Calculated properties

H at an interstitial site in amorphous In-Ga-Zn oxide (In:Ga:Zn = 1:4:1 at. ratio), electron chemical potential at the CBM, ½H<sub>2</sub> as the reservoir by HISS (remark: a learned potential made the glass; the activation energy is too high, to judge by measurements) → sample-to-sample standard deviation of the sum of the lowest formation energy and the long-range migration barrier, charge state +1 0.16 eV
H_i defect in amorphous In-Ga oxide, cation ratio In:Ga = 3:1, electron chemical potential at the CBM, ½H<sub>2</sub> as the reservoir by HISS (remark: a learned potential made the glass; the activation energy is too high, to judge by measurements) → sample-to-sample standard deviation of the sum of the lowest formation energy and the long-range migration barrier, charge state +1 0.10 eV